## Ag$_3$Sn (Pmmn), D0a structure, axes b < c < a, in shear on (010) along [100], other stresses relaxed
r2SCAN results
bond distance r_Ag–Sn (bond with the largest elongation, shear strain 0%): 2.970 angstrom
bond distance r_Ag–Sn (bond with the largest elongation, shear strain 1.4%): 2.988 angstrom
bond distance r_Ag–Sn (bond with the largest elongation, shear strain 3.5%): 3.018 angstrom
bond distance r_Ag–Sn (bond with the largest elongation, shear strain 7%): 3.077 angstrom
bond distance r_Ag–Sn (bond with the largest elongation, shear strain 8.8%): 3.110 angstrom
bond distance r_Ag–Sn (bond with the largest elongation, shear strain 9.6%): 3.128 angstrom